Computed values

1. ordered PbZr0.5Ti0.5O3 [Cm], N_O (next to 2 Zr), 1 in 18: AM05 total magnetic moment per cell 1 Bohr magnetons, maximum spin magnetic moment on a single atom 0.714 Bohr magnetons
2. K2Pb2AsSb [P3m1], neutral Sb vacancy, 24-atom cell: r2SCAN (remark: doubtful: the moment doesn't fit the electron count, so bands are partly filled on this k-mesh) total magnetic moment per cell 0.844 Bohr magnetons, maximum spin magnetic moment on a single atom 0.101 Bohr magnetons
3. LiNaTe [P-62m], Bi_Te (next to 6 Li and 3 Na), 1 in 9: N12 (remark: doubtful) total magnetic moment per cell 0.407 Bohr magnetons, maximum spin magnetic moment on a single atom 0.109 Bohr magnetons
4. SiO2 [R-3], Ga substituting for Si, 16.7% Ga: LDA total magnetic moment per cell 1 Bohr magnetons, maximum spin magnetic moment on a single atom 0.303 Bohr magnetons
5. Na2O2Sr [P-3m1], neutral V_Na, 45-atom cell: PBEsol total magnetic moment per cell 1 Bohr magnetons, maximum spin magnetic moment on a single atom 0.106 Bohr magnetons
6. chalcopyrite zinc tin arsenide, Au_Sn, 10% Au: PBEsol (remark: doubtful: the moment doesn't fit the electron count, so bands are partly filled on this k-mesh) total magnetic moment per cell 0.698 Bohr magnetons, maximum spin magnetic moment on a single atom 0.079 Bohr magnetons
7. AsBGaP [R3m], neutral V_P, under -1.2% of biaxial strain in the (0001) plane (on the ordered crystal's own axes), 28-atom cell: LDA total magnetic moment per cell 0.917 Bohr magnetons, maximum spin magnetic moment on a single atom 0.096 Bohr magnetons
8. stannite CZGS [I-42m], Nb_Ge, 1 in 5: r2SCAN+rVV10 total magnetic moment per cell 1 Bohr magnetons, maximum spin magnetic moment on a single atom 0.640 Bohr magnetons
9. Hf3O8V [C2/m], neutral v_O (site 3 of 3), 36-atom cell: r2SCAN+rVV10 total magnetic moment per cell 5 Bohr magnetons, maximum spin magnetic moment on a single atom 1.568 Bohr magnetons
10. Al2B2CaO7 [R32], Zn_Al, 1 in 8: vdW-DF-cx total magnetic moment per cell 1 Bohr magnetons, maximum spin magnetic moment on a single atom 0.416 Bohr magnetons
11. ordered Ga0.5Al0.5BP2 [Cm], neutral V_B (site 1 of 2), 32-atom cell: PBEsol (remark: doubtful) total magnetic moment per cell 0.428 Bohr magnetons, maximum spin magnetic moment on a single atom 0.086 Bohr magnetons
12. magnesium hexafluorotitanate [R-3], Bi_Mg, 1 in 4: r2SCAN total magnetic moment per cell 1 Bohr magnetons, maximum spin magnetic moment on a single atom 0.269 Bohr magnetons
13. vanadium monoselenide [Cmcm], Sn_V, 1 in 16: r2SCAN total magnetic moment per cell 3 Bohr magnetons, maximum spin magnetic moment on a single atom 2.575 Bohr magnetons
14. MnPd7 [Fm-3m], neutral Pd vacancy (next to 12 Pd), 32-atom cell: HSE12 (remark: not the ground state; doubtful) total magnetic moment per cell 28.14 Bohr magnetons
15. AgCl2Li [I-42d], neutral V_Cl, 32-atom cell: r2SCAN+D3(BJ) total magnetic moment per cell 1 Bohr magnetons, maximum spin magnetic moment on a single atom 0.125 Bohr magnetons
16. BaCa2MgO8Si2 [P-3], Na_Ca, 1 in 6: PBEsol total magnetic moment per cell 1 Bohr magnetons, maximum spin magnetic moment on a single atom 0.171 Bohr magnetons
17. SrLa2SnO6 [P21/c], Al substituting for Sn, 1 in 4: BLYP total magnetic moment per cell 1 Bohr magnetons, maximum spin magnetic moment on a single atom 0.227 Bohr magnetons
18. ZnMoO4, Li substituting for Zn in a sheet, 1 in 6: HSE06 (remark: doubtful) total magnetic moment per cell 1 Bohr magnetons
19. CuMnVO4 [Cmcm], Sn substituting for V, 1 in 4: r2SCAN (remark: not the ground state) total magnetic moment per cell 19 Bohr magnetons, maximum spin magnetic moment on a single atom 4.424 Bohr magnetons
20. F6HgRh [R-3], Sb_Hg, 1 in 4: r2SCAN+D3(BJ)-ATM total magnetic moment per cell 3 Bohr magnetons, maximum spin magnetic moment on a single atom 0.615 Bohr magnetons
21. ordered Ga0.5Al0.5P [C2], neutral P_Ga (site 1 of 4), 32-atom cell: PBEsol (remark: doubtful) total magnetic moment per cell 0.242 Bohr magnetons, maximum spin magnetic moment on a single atom 0.033 Bohr magnetons
22. Bi2GeMnS6 [R3], Mg_Bi (site 1 of 2), 1 in 6: r2SCAN (remark: not the ground state; doubtful: the moment doesn't fit the electron count, so bands are partly filled on this k-mesh) total magnetic moment per cell 10.25 Bohr magnetons, maximum spin magnetic moment on a single atom 4.117 Bohr magnetons
23. Mg2LaNbN4 [Pmn21], Se substituting for N (site 3 of 3), 1 in 16: MGGAC total magnetic moment per cell 0.997 Bohr magnetons, maximum spin magnetic moment on a single atom 0.410 Bohr magnetons
24. ordered In0.5Ga0.5P [P3m1], neutral V_P (next to 3 Ga and 1 In), 36-atom cell: PBEsol (remark: doubtful) total magnetic moment per cell 0.249 Bohr magnetons, maximum spin magnetic moment on a single atom 0.013 Bohr magnetons
25. Fr2NiO2 [I4/mmm], N_O, 1 in 10: r2SCAN+rVV10 total magnetic moment per cell 9 Bohr magnetons, maximum spin magnetic moment on a single atom 1.308 Bohr magnetons
26. CdI2-type silicon disulfide, Nb_Si, 1 in 9: r2SCAN total magnetic moment per cell 1 Bohr magnetons, maximum spin magnetic moment on a single atom 0.665 Bohr magnetons
27. rhombohedral sodium niobium oxide [R3c], Hg_Na, 1 in 8: PBEsol total magnetic moment per cell 1 Bohr magnetons, maximum spin magnetic moment on a single atom 0.250 Bohr magnetons
28. In2S2Se2Zn [P1], Cu_Zn, 1 in 5: PBEsol (remark: doubtful: the moment doesn't fit the electron count, so bands are partly filled on this k-mesh) total magnetic moment per cell 0.561 Bohr magnetons, maximum spin magnetic moment on a single atom 0.157 Bohr magnetons
29. stannite Cu2HgSiTe4, Ti_Hg, 1 in 4: PBEsol (remark: doubtful: the moment doesn't fit the electron count, so bands are partly filled on this k-mesh) total magnetic moment per cell 1.597 Bohr magnetons, maximum spin magnetic moment on a single atom 1.251 Bohr magnetons
30. Hf4SnS3Se7 [P3m1], Nb substituting for Hf (site 2 of 4), 1 in 12: r2SCAN+rVV10 total magnetic moment per cell 1 Bohr magnetons, maximum spin magnetic moment on a single atom 0.634 Bohr magnetons
31. tetragonal WO3 [P4/ncc], Co substituting for W, 1 in 8: AM05+U total magnetic moment per cell 3.001 Bohr magnetons, maximum spin magnetic moment on a single atom 0.939 Bohr magnetons
32. Nb2CrFe3 [R-3m], neutral Cr vacancy, 24-atom cell: PBEsol (remark: doubtful: two programs disagree under PBEsol) total magnetic moment per cell 7.755 Bohr magnetons